DFT results

Ba5B4O10F2 (C2/c, #15); GLLB-SC; computed band gap in GLLB-SC: 8.57 eV